DFT results

Task: estimate the r²SCAN+rVV10 result for an F atom (in F4HMoO; bonded to Mo; accepting an H bond from O; one of 4 alike) of the adsorbed product of the step O-MoF5* + H2O → O-MoF4(OH)* + HF (earlier: MoF6 binds at O-H and loses F as HF) on a-InGaZnO4 functionalized with OH at 6.9 groups/nm² (coverage 0.86 per nm²) (remark: one small patch, and a learned potential made the glass; the surface is metastable, as it has a lower form; the product may have lower forms).
Answer: d_F-Mo 1.90 Å, H···A hydrogen-bond length (accepted from O) 1.85 Å and height above the topmost non-hydrogen atom of the adsorbate-free surface 0.5 Å

Task: estimate the r²SCAN+rVV10 result for an F atom (bonded to Mo; accepting an H bond from O; one of 4 alike) of intact adsorbed MoF6 on hydroxyl-terminated hexagonal La2O3(0001) with a surface OH density of 10.0 nm⁻² (coverage 0.83 per nm²) (remark: one of several forms of this termination; the surface is metastable, as it has a lower form; a bond of the surface opens).
Answer: d_F-Mo 1.91 Å, H···A hydrogen-bond length (accepted from O) 2.00 Å and height above the topmost non-hydrogen atom of the adsorbate-free surface 1.8 Å